DFT results

With PBEsol+D3(BJ), we obtain for a sheet of SnO (space group Pmn21) (4 layers) an ionisation energy of 4.8 eV. Measurements on SnO (P4/nmm) find an ionisation energy of 4.65 eV (film, p-type, measured in air, photoelectron spectroscopy in air).